rev-vdW-DF2//r2SCAN+rVV10 predicts that the reaction (O)2Zr(NEtMe)2* + H2O → (O)2Zr(NEtMe)(OH)* + HNEtMe (co-reactant's ligand exchange; following O-H* + Zr(NEtMe)4 → O-Zr(NEtMe)3* + HNEtMe and then O-H* + O-Zr(NEtMe)3* → (O)2Zr(NEtMe)2* + HNEtMe; the grafted Zr is bonded to four O of the surface) on monoclinic ZrO2(-111) ALD starting surface with 4.5 bridging hydroxyls (OH) per nm² (cell cross-section 1.33 nm² parallel to the surface) (remark: r2SCAN+rVV10 missed its lab check on barriers; the path ends above the lowest product, and the step's own rise may be far lower; the reference surface relaxed to a lower form) has an overall reaction barrier, maximum energy rise from any state to a subsequent state, including product desorption of 2.04 eV.
DFT-r2SCAN gives an O atom (bonded to 1 In, 1 Ga and 1 Zn; 3.24 Å from the defect) at interstitial H (charge -1; as a hydroxyl; nearest metals Zn at 2.5 Å, Ga at 2.5 Å, Ga at 2.6 Å, Zn at 2.9 Å and Ga at 3.1 Å) in amorphous In-Ga-Zn oxide (In:Ga:Zn = 1:2:1) (remark: such values missed their lab check; a learned potential made the glass; it may ionize in a larger cell; metals trap two of the electrons, and in HSE06 such forms are almost never as stable as charge +1; includes a lasting rearrangement of the glass) a ¹⁷O quadrupole coupling C_Q (eQV_zz/h) of 6.13 MHz and an EFG asymmetry parameter η of 0.28.
BEEF-vdW on rev-vdW-DF2 geometries predicts that an ordered monolayer of the alkyne C20H38 (R-C≡CH → RCC* + ½ H2, R = octadecyl) on pristine NiAl(110) (remark: this kind of calculation missed its lab check) has a most favorable packing density by energy per molecule (3.46 or 4.33) of 4.33 molecules/nm².
r2SCAN+rVV10 gives the etch step (*Si)SiH3 → *SiH + SiH2(g) (SiH2 leaving; once the site has reacted with 2 H2) on Si0.5Ge0.5(100)-(2×1):H (one H per dimer atom) (the Si whose bonds of 1.48 Å and 2.35 Å are severed, initially bonded to H (1.48, 1.49, 1.49 Å) and Si (2.35 Å), simulation cell of 1.22 nm²) (remark: this method missed its lab check on desorption; may include the relief of strain in an etched pit; one random arrangement of the alloy) a net energy change of the reaction ending in isolated products of 2.84 eV.
PBEsol on rescaled r2SCAN geometries gives a freestanding 0.23 nm thick membrane with (100) surface orientation, made of HfN (Fm-3m, #225) (conduction along [011] at 300 K, thickness of 1 atomic plane) (remark: not checked against measurements; functionals differ widely on its moments) a conductance per unit width in the ballistic limit (Fermi energy shifted by -0.2 eV) of 3.02 G₀/nm, a conductance per unit width in the ballistic limit (Fermi energy shifted by -0.1 eV) of 3.62 G₀/nm, a conductance per unit width in the ballistic limit (Fermi energy shifted by +0.1 eV) of 4.76 G₀/nm and a conductance per unit width in the ballistic limit (Fermi energy shifted by +0.2 eV) of 5.21 G₀/nm.
DFT-PBEsol predicts that Mn_4/θ-TaN(0001):NH (1 ML, on the next N sites) (minimum-energy configuration found, non-reacted with the surface) (remark: the same calculation in r2SCAN+rVV10 missed its lab check; rests on an intact structure that is metastable against reacting with the surface; an idealized termination) has a binding energy per atom relative to isolated adatoms (positive = bound) of -0.07 eV, a dissociation energy for loss of one atom as an isolated adatom of -0.61 eV, an Eb = (E_slab + n E_atom − E_cluster/slab)/n of 2.92 eV and an energy required to break up into separate 2- and 2-atom clusters on the surface of -0.11 eV.
RPBE gives diffusion of the pair of substitutional Mo and a vacancy on Al sites along the Σ5 (310)[001] symmetric tilt grain boundary in CsCl-type IrAl (remark: not checked against measurements; not relaxed in its magnetic state) a segregation energy relative to the same defect in bulk IrAl (negative = favourable) of -1.35 eV.
DFT (LDA) predicts that polar orthorhombic (Pca21) HfO2 with Ce on 12.5% of the cation sites ((001) layer under equibiaxial strain of +2%, one Hf28Ce4O64 special quasi-random cell, domain-wall-free polarization reversal through the tetragonal phase) (remark: not checked against measurements; the tetragonal structure is distorted) has a polarization reversal barrier of 49.5 meV per formula unit, a ΔE between final and initial polarization states, E_final − E_initial, with dopants kept on their original sites of 2.7 meV per formula unit and a ferroelectric polarization Ps along c, half of the total reversal 2P_s of 45.6 μC/cm².
r2SCAN+rVV10 gives polar orthorhombic (Pca21) Hf0.5Zr0.5O2 with Sn on 6.25% of the cation sites (lattice-matched to the polar phase's (111) plane under -2% biaxial strain, own minimum-energy orientation, cation disorder from a single Hf15Zr15Sn2O64 SQS) (remark: not checked against measurements) a minimum pseudocubic lattice parameter of 5.008 Å, a middle pseudocubic lattice parameter of 5.022 Å and a longest edge of the pseudocubic cell of 5.206 Å.
HSE06 on r2SCAN+rVV10 geometries gives 2H-MoTe2 (P63/mmc) with Si on 2.08% of the Te sites (5.4×10²⁰ cm⁻³) (bulk layered crystal, periodic array of neutral dopants, at the undoped r2SCAN+rVV10 lattice, no spin-orbit coupling) (remark: not checked against measurements) a calculated forbidden energy gap of the dopant-free host of 1.180 eV, a calculated doping-induced band gap change between the host-like band edges of 0.024 eV and an energy separation of filled and empty bands in the doped crystal at the calculated k-points of 1.194 eV.
DFT-r2SCAN gives Si-terminated CoSi2(111)/Ta-terminated TaN(0001) (WC type) coincidence interface with Mn on the Co site (1 solute per 0.86 nm², 7:12 surface unit cell match, twist angle 10.9°, TaN strain -2.2% and -2.2%) (remark: not checked against measurements; an idealized interface, with no sites tried inside the TaN) a solute segregation energy to the energetically preferred site from a substitutional site in bulk CoSi2 (negative if bound) of -0.82 eV.
PBE0-D3(BJ)//ωB97X-D3(BJ) predicts that the gas-phase silylation Ni(acac)2 + SiH2Cl2 → Ni(SiHCl2)(acac) + Hacac, with Hacac as the enol form of acetylacetone (Hacac: acetylacetone (enol), acac: acetylacetonate) (remark: not checked against measurements; the saddle lies below the separated products; a ground state's spin is unsure) has an enthalpy barrier at 298 K with respect to the free reactants on the singlet potential energy surface of 123.6 kJ/mol.
DFT-HSE06 predicts that the Te_Si–F_i complex in Si (charge 0, spin 1/2, about C3v symmetry, nucleus: Si with 4 Si at 2.35 to 2.36 Å, 5.78 Å from the atom with the most spin, mean of 3 alike) (remark: the cell is far too small for this state; sensitive to the k-mesh; rough, as it's sensitive to the k-mesh; the isotropic part lacks core polarization) has a weakest principal silicon-29 hyperfine coupling of -23.7 MHz, a ²⁹Si A-tensor principal component of second-largest magnitude of -23.8 MHz and a silicon-29 hyperfine interaction along the principal axis of strongest coupling of -24.6 MHz.
CCSD(T)//ωB97X-D3(BJ) gives neutral loss of CO on electron ionization of gaseous MnI(CO)3 (products: MnI(CO)2⁺ + CO + 2 e⁻) (remark: not checked against measurements; a large triples correction; a ground state's spin is unsure) a thermodynamic threshold (T = 0 K) of 7.98 eV.
DFT-r2SCAN gives TiO2 (P42/mnm, #136) (rutile-type, pulled along [100] with all other stress components at zero) (remark: past the first instability in r2SCAN) a lateral strain normal to both the tensile axis and [010] at 32.5% elongation of -3.7 % and a lateral strain normal to both the tensile axis and [010] at 35% elongation of -3.9 %.
optB88-vdW//rev-vdW-DF2 gives the reaction Hf(MeCp)2(CH3)* → Hf(MeCp)(CH3)* + (MeCp)* on Si-terminated HfSi(210) (axes b < c < a) (remark: the same calculation in rev-vdW-DF2 missed its lab check) a forward barrier Ea,fwd, referenced to the adsorbed reactant of 0.31 eV.
DFT-r2SCAN predicts that an O atom (bonded to 5 Zn; 2.97 Å from the defect) at an O vacancy (charge +2; the missing O was bonded to 1 In and 2 Zn; nearest metals Zn at 2.2 Å, In at 2.2 Å, Zn at 2.2 Å, Zn at 2.5 Å and Zn at 2.8 Å) in a-InZnO (In:Zn = 1:3) (remark: not checked against measurements; a learned potential made the glass; without the cell's charged background, about 0.2 eV higher per unit of positive charge; with the core hole its sign may differ) has an O 1s binding energy shift in the initial-state approximation, relative to the O mean in the pristine film of -0.14 eV and an O 1s BE shift (initial state only, same atom, defective minus pristine) of -0.09 eV.
r2SCAN ΔSCF on r2SCAN+rVV10 geometries gives a surface O atom (bonded to Hf, and to W of the adsorbate; 0.1 Å above the adsorbate-free surface's top heavy atom) beside reacted WCl6 (split into Cl5W (on Hf and O) and Cl (on Hf)) on amorphous HfO2 with a surface OH density of 6.7 nm⁻² (surface coverage 0.84 nm⁻²) (remark: its lab check passed, but had no case like this; one small patch, and a learned potential made the glass; other products may be lower) an initial-state component of the O 1s binding energy shift with respect to the substrate line of 2.37 eV.
HISS predicts that the Mo_i defect in GaAs (spin-polarized, total moment 2 μB at charge state +2 and 1 μB at charge state +1) (remark: this method missed its lab check) has a trap level Et − Ev (2+/+) of 0.54 eV and a trap depth Ec − Et (2+/+) of 1.17 eV.
TASK predicts that near-interfacial V_O defect containing 2 added H atoms, a-SiO2 on a-InGaZnO4 (at a depth of 5.6 Å in amorphous SiO2 from interface 2) (remark: one site in one model; the passivant doesn't stay bonded at the defect; includes a wider rearrangement of the stack; an unsure charge correction; its depth differs with its charge; the same calculation in HSE06 missed its lab check) has a thermodynamic transition level ε(+4/0) relative to the valence band maximum of amorphous InGaZnO4 of 1.46 eV.
DFT-HSE06 gives the S-decorated V_O near the interface between the (100) face of orthorhombic Hf0.5Zr0.5O2 and amorphous SiO2 (at a depth of 0.3 Å in orthorhombic Hf0.5Zr0.5O2, measured from interface 1) (remark: one site in one model; this method missed its lab check) a trap level Et(+2/0) referenced to EV of orthorhombic Hf0.5Zr0.5O2 of 2.57 eV and a trap level Et(0/-1) referenced to EV of orthorhombic Hf0.5Zr0.5O2 of 5.36 eV.
DFT-r2SCAN gives Sn on In's site next to Zn on Ga's site in InGaZnO4 (P2/m) (with its cations ordered, on the In site with 6 O neighbours at a mean 2.19 Å, net spin 1 μB at charge +1 and 0 μB at charge 0) (remark: one charge would lose its carrier to a band; such energies were too low in their lab check) a vertical transition energy for radiative electron capture, initial charge state +1 of 1.47 eV and a vertical optical ionization energy, hole to the valence band, initial charge state +1 of 0.32 eV.
r2SCAN molecular dynamics gives the recoil ejection of TiO from the surface of bare TiN(100) modified by O replacing N (8.4 per square nanometre) (kick along the outward surface normal applied to TiO as a unit, bridging ligands included, 2 Ti-N, 2 Ti-O and 4 O-Ti surface bonds, Ti 0.36 Å beneath the topmost atom, 0.71 nm² supercell, T = 0 K) (remark: not checked against measurements) an estimated final outward KE of escaped TiO following a recoil of 10.32 eV of 0.13 eV, an estimated final outward KE of escaped TiO following a recoil of 12.25 eV of 2.57 eV and an estimated final outward KE of escaped TiO following a recoil of 15.35 eV of 5.81 eV.
binary-encounter-Bethe (BEB) theory on G0W0 levels//ωB97X-D3(BJ) gives gaseous BHBr2 (name: dibromoborane) (remark: not checked against measurements) a total electron impact ionisation cross-section at 12 eV of 0.346 Å², a total electron impact ionisation cross-section at 15 eV of 1.93 Å², a total electron impact ionisation cross-section at 20 eV of 4.67 Å², a total electron impact ionisation cross-section at 30 eV of 8.06 Å², a total electron impact ionisation cross-section at 50 eV of 10.3 Å² and a total electron impact ionisation cross-section at 70 eV of 10.5 Å².
G0W0@ωB97X-D3(BJ)//ωB97X-D3(BJ) gives gaseous B(SiH3)Cl2 (name: dichloro(silyl)borane) an ionisation energy of occupied level 7, counted from the highest, degenerate levels grouped of 17.0 eV and an ionisation energy of occupied level 8, counted from the highest, degenerate levels grouped of 18.8 eV.
PBEsol ΔSCF on r2SCAN+rVV10 geometries gives a C atom (in a molecule with no bond to the surface; bonded to 3 H and N; one of 4 alike) of intact adsorbed SiMe2(NMe2)2 on amorphous Si3N4 with 4.3 NH2 and 4.3 NH per nm² (coverage 0.86 per nm²) (remark: not checked against measurements; one small patch, and a learned potential made the glass; the surface is metastable, as it has a lower form) a C 1s XPS chemical shift vs. C bonded to 3 H and one N in gas-phase BDMADMS of -1.05 eV.
TASK predicts that a vacancy on the Ga site near the interface of HfO2 and GaN (0001) (6.1 Å deep in GaN from interface 1, the Ga-polar (0001) face of GaN in contact with HfO2, 4-fold N coordinated) (remark: one site in one model; the defect moves or rebonds away from this site; the same calculation in HSE06 missed its lab check) has a disproportionation energy U_eff for 2 D^q → D^(q+1) + D^(q−1), q = +3 of 0.87 eV.
RPBE predicts that Pt/Ru(0001) (single adatom, 1.5% biaxial tensile strain) (remark: not checked against measurements) has a lowest hopping diffusion barrier of 0.297 eV.
r2SCAN on HSE06 geometries gives W on Si's site in 3C-SiC (F-43m) (3C polytype, charge 0, spin 1, about Td symmetry, nucleus: W with 4 C at 2.03 Å, part of the defect and with the most spin) a net spin within the atom's Voronoi cell of 1.372 electrons.
ωB97M-V/SMD//B3LYP-D4 predicts that TS1 along the solution-phase (water) Si-Si bond-cleavage path of SiF3-SiH2OH, a Si cluster model, by the F⁻ ion (3 further explicit waters, etchant at 1 mol/L, associative path; at this point: Si-F forms) has a WBI of the Si–Si bond to the leaving group of 0.89, a net atomic charge of the silicon centre from intrinsic atomic orbitals of 1.62 e, an IAO partial charge of the leaving silicon atom of 0.83 e and a Wiberg index of the developing Si···F bond of 0.07.
B2GP-PLYP-D3(BJ)//ωB97X-D3(BJ) gives the gas-phase ion-pair formation e⁻ + Nb(O)H(OiPr)2 → Nb(O)H(OiPr)⁻ + OiPr⁺ (rearranged) + e⁻ (remark: not checked against measurements; a ground state's spin is unsure) a thermodynamic threshold (T = 0 K) of 9.71 eV.
RPBE predicts that an ordered substitutional alloy with Mn occupying 1/8 of the In sites in InP (F-43m, #216) (cell formula In7MnP8, SG F-43m, charge 0, tensile axis [111], other σij = 0) (remark: not checked against measurements; earlier instabilities weren't tested) has an ideal strength in tension (first peak of the true stress vs. strain curve) of 9.69 GPa, an engineering strain corresponding to the ideal tensile strength of 16.3 % and a solute-induced relative change in the host's ideal strength in tension of 4.2 %.